First-principles data

Formula  Symmetry  measured  Theory  Result
Mg3As2  Ia-3  density 3.148 g/cm³ (Mn2O3 type)  r²SCAN+rVV10  density 3.16 g/cm³; energy above competing phases -205 meV/atom; cohesive energy 3.09 eV/atom
NaSrMnH6  F-43m  -  r2SCAN meta-GGA  density 2.81 g/cm³; energy above competing phases -15 meV/atom; cohesive energy 2.58 eV/atom
Sc7HfW12O48  P1  -  r2SCAN meta-GGA  density 4.57 g/cm³; cohesive energy 6.69 eV/atom
Mg16InSn15O48  R3  -  r²SCANh  density 5.65 g/cm³; energy above competing phases 36 meV/atom
Ca3Au2Bi2  Cmmm  -  r²SCAN+rVV10  density 8.37 g/cm³; energy above competing phases 32 meV/atom; cohesive energy 3.61 eV/atom; states at Fermi level 0.30 per eV per atom
MgAg2Cd  Fm-3m  -  r2SCAN meta-GGA  density 8.01 g/cm³; energy above competing phases -8 meV/atom; cohesive energy 2.28 eV/atom; states at Fermi level 0.26 per eV per atom
Mg3Nb6O11  P-3m1  -  DFT (PBEsol)  density 5.72 g/cm³; energy above competing phases 18 meV/atom
terbium orthoferrite  Pnma  density 7.657 g/cm³ (single crystal, X-ray density, X-ray diffraction)  r²SCAN+U+rVV10  density 7.76 g/cm³; energy above competing phases -35 meV/atom
galena (lead sulfide)  Fm-3m  density 7.5973 g/cm³ (cubic), cohesive energy 574.2 kJ/mol, or 2.976 eV per atom (298 K)  r²SCAN+rVV10  density 7.58 g/cm³; cohesive energy 3.76 eV/atom
MnFeGa2  Pmmm  -  r2SCAN meta-GGA  density 7.70 g/cm³; energy above competing phases 14 meV/atom; cohesive energy 3.56 eV/atom; states at Fermi level 0.27 per eV per atom
PrRuSi  P4/nmm  -  r2SCAN meta-GGA  density 7.14 g/cm³; energy above competing phases -35 meV/atom; states at Fermi level 0.65 per eV per atom
Pt3Ga  P4/mbm  -  r2SCAN meta-GGA  density 18.17 g/cm³; energy above competing phases -39 meV/atom; cohesive energy 5.45 eV/atom; states at Fermi level 0.54 per eV per atom
Ti4ZnAl11  P4/mmm  -  r2SCAN meta-GGA  density 3.74 g/cm³; energy above competing phases 22 meV/atom; cohesive energy 4.15 eV/atom; states at Fermi level 0.44 per eV per atom
hafnium tin carbide MAX phase  -  density 11.8 g/cm³  r2SCAN meta-GGA  density 11.69 g/cm³; energy above competing phases -24 meV/atom; cohesive energy 6.73 eV/atom; states at Fermi level 0.37 per eV per atom
BaSrLa4O8  Pmc21  -  r2SCAN meta-GGA  density 6.22 g/cm³; energy above competing phases 24 meV/atom; cohesive energy 6.45 eV/atom
Ca2Mn3O8  C2/m  -  r²SCAN+U  density 4.13 g/cm³; energy above competing phases -53 meV/atom
Ti2F  R-3m  -  r2SCAN meta-GGA  density 4.73 g/cm³; cohesive energy 4.69 eV/atom; states at Fermi level 0.761 per eV per atom
ScNiCu  Imma  -  r2SCAN meta-GGA  density 6.60 g/cm³; energy above competing phases 14 meV/atom; cohesive energy 4.54 eV/atom; states at Fermi level 0.54 per eV per atom
Y27ZnB53  P-6m2  -  r2SCAN meta-GGA  density 5.07 g/cm³; energy above competing phases 21 meV/atom; cohesive energy 6.05 eV/atom; states at Fermi level 0.31 per eV per atom
Rb16Fe15TiF48  I4/mmm  -  r²SCAN+U  density 4.49 g/cm³; energy above competing phases 22 meV/atom
Cu3SiO4  I-42m  -  r²SCAN+U  density 5.30 g/cm³; energy above competing phases 104 meV/atom
CaCr2F12  R-3  -  r²SCAN+rVV10  density 3.19 g/cm³; energy above competing phases 2 meV/atom; cohesive energy 4.16 eV/atom
Sc5Sn3  P63/mcm  -  r2SCAN meta-GGA  density 5.15 g/cm³; energy above competing phases -82 meV/atom; cohesive energy 4.49 eV/atom; states at Fermi level 0.62 per eV per atom
LiCu2P2  I4/mmm  -  r2SCAN meta-GGA  density 4.61 g/cm³; energy above competing phases -20 meV/atom; cohesive energy 3.61 eV/atom; states at Fermi level 0.18 per eV per atom